DFT results

CuAuRb2Te2, (100)-cut slab, roughly 8 angstroms thick, using the ordered phase's crystallographic axes, outermost rubidium atoms replaced by cesium by DFT (PBEsol) (remark: doubtful) -> share of 589 nm light that the free film absorbs 3.408 %